| Crystal | Space group | Case | Theory | Remark | Result |
|---|---|---|---|---|---|
| O(ads) on Mo(110) predosed with O to 4.6 atoms per nm² | - | 1.75 nm² of surface per periodic cell | r2SCAN+rVV10//rev-vdW-DF2 | the same calculation in rev-vdW-DF2 missed its lab check on clean surfaces | formation energy (against H2O(g) and H2(g)) -1.77 eV |
| gaseous W(OMe)3 | - | name: trimethoxotungsten | B2GP-PLYP-D3(BJ)//ωB97X-D3(BJ) | not checked against measurements | vertical ionization energy 6.17 eV; adiabatic ionization energy 5.25 eV |
| gas-phase reaction ZnCl(SH) → ZnCl + SH | - | - | a collision-limit estimate on PBE0-D3(BJ) | not checked against measurements | log10 of an upper bound on the high-pressure rate constant in s⁻¹ (200 °C) -20.7; log10 of an upper bound on the high-pressure rate constant in s⁻¹ (300 °C) -14.1; log10 of an upper bound on the high-pressure rate constant in s⁻¹ (400 °C) -9.5 |
| a-InZnO (In:Zn = 1:5) | - | O atom (bonded to 4 Zn; 2.21 Å from the defect) at an O vacancy holding two H (charge +2; as one H on metal and a hydroxyl; the missing O was bonded to 1 In and 3 Zn; nearest metals Zn at 1.9 Å, Zn at 2.2 Å, In at 2.3 Å, Zn at 2.8 Å and Zn at 3.1 Å) | LAK on r2SCAN geometries | such values missed their lab check; a learned potential made the glass | quadrupole coupling C_Q of ¹⁷O 3.04 MHz |
| HfO₂ | #14 | baddeleyite-type, a < b < c setting, β = 100°, fully relaxed uniaxial tension in the [001] direction | r²SCAN | - | true tensile stress (at 7.8% tensile strain) 16.5 GPa |
| SiO₂ (amorphous, dried, strained and exposed Si, free OH: 1.4/nm²) | - | N atom (bonded to 3 C, and to Si of the surface) of intact adsorbed NMe3, at a coverage of 0.69/nm² | HSE06 ΔSCF on r2SCAN+rVV10 geometries | not checked against measurements; one small patch, and a learned potential made the glass; the surface is metastable, as it has a lower form | core-level N 1s binding-energy shift (relative to N bonded to 3 C in gaseous NMe3) 2.62 eV |
| perovskite-structured SrSnO₃ | - | pseudomorphic (111) layer, equibiaxial strain -2%, crystal symmetry P21/c | r2SCAN+rVV10 | not checked against measurements | mean bond length of Sr 2.637 Å; shortest bond of Sr 2.474 Å; effective coordination number of Sr 8.2; largest displacement of Sr from its ideal site 0.19 Å; mean bond length of Sn 2.042 Å; shortest bond of Sn 2.036 Å |
| gas-phase reaction TaCl5(NHMe2) → TaCl5 + HNMe2 | - | - | a collision-limit estimate on ωB97M-V//PBE0-D3(BJ) | not checked against measurements | log10 of an upper bound on the high-pressure rate constant in s⁻¹ (200 °C) 4.6; log10 of an upper bound on the high-pressure rate constant in s⁻¹ (300 °C) 7.0; log10 of an upper bound on the high-pressure rate constant in s⁻¹ (400 °C) 8.7 |